{"formula": "tin selenide (SnSe)", "case": "2D slab, fixed GeSe cell", "xc": "DFT (PBE)", "valence band maximum below the vacuum level [eV]": 4.03}
{"formula": "half-Heusler LiMgBi", "sg": "F-43m, cubic", "xc": "r2SCAN meta-GGA", "bulk modulus B_0 [GPa]": 35}